Calculated properties

Crystal & System & Theory & Remark & Highest occupied energy level in the top half of the slab with respect to vacuum [eV] & E_CBM − E_vac for the slab's top half [eV] \\
\hline
GaN(0001) after 7.6 HCl per nm² adsorb on a surface having three Ga–NH2 and one Ga–NH3 per four top-layer Ga atoms & surface area of 1.05 nm² per cell & r2SCAN+rVV10 & a rebuilt layer, which a real surface needn't reach; the polar slab has an unscreened field & -5.42 & -2.23 \\
OH-capped Si(111) with 5.2 OH per nm² swapped for Cl (one OH on every top Si before exchange) & surface area of 1.15 nm² per cell & HSE06//r2SCAN+rVV10 & r2SCAN+rVV10 missed its lab check on level shifts & -5.86 & -4.26 \\